DFT results

r2SCAN with half a core hole gives a hydroxyl's O at interstitial H (charge +1) in amorphous phase of In-Ga-Zn-O with 2:2:1 cation stoichiometry (remark: such values missed their lab check; a learned potential made the glass; some sites include a lasting rearrangement of the glass) an E$_{onset}$(defect) − E$_{onset}$(defect-free) for the O K edge of the same atom, averaged over the 3 sites bound to 2 In and 1 Ga of 2.04 eV, an E$_{onset}$(defect) − E$_{onset}$(defect-free) for the O K edge of the same atom, averaged over the 4 sites bound to 2 In and 1 Zn of 2.23 eV, an O K-edge NEXAFS onset shift from the defect-free reference at the same atom, averaged over 4 sites with 3 In nearest neighbors of 1.87 eV, an E$_{onset}$(defect) − E$_{onset}$(defect-free) for the O K edge of the same atom, averaged over the 5 sites bound to 1 In and 1 Ga of 1.36 eV, a per-atom defect-induced shift of the O K-edge onset, averaged over the 4 O sites coordinated by 1 In, 1 Ga and 1 Zn of 2.22 eV and an E$_{onset}$(defect) − E$_{onset}$(defect-free) for the O K edge of the same atom, averaged over the 3 sites bound to 1 In and 1 Zn of 1.84 eV.
HISS predicts that the In$_\text{Hf}$-Lu$_\text{Hf}$ associate in monoclinic HfO$_{2}$ (space group P2$_{1}$/c) (net spin 0 μB at charge 0 and 1 μB at charge -1) (remark: one charge is never the lowest (negative U); such values missed their lab check) has a structural relaxation energy of the q = -1 state from the atomic positions of the q = 0 state of 4.57 eV.